Computed values

Al4Hg3InZn4 (space group No. 107)
functional: HSEsol+SOC
remark: doubtful: it includes the strain energy of another functional's geometry
energy of mixing from ZnInAl and ZnHgAl in the P4/nmm structure: 6.446 meV/atom